Calculated properties

CuMnSb (I-4m2, no. 119), neutral oxygen interstitial defect, 24-atom supercell, elemental reference states by LDA (remark: doubtful: it includes the strain energy of another functional's geometry) -> formation energy -1.2 eV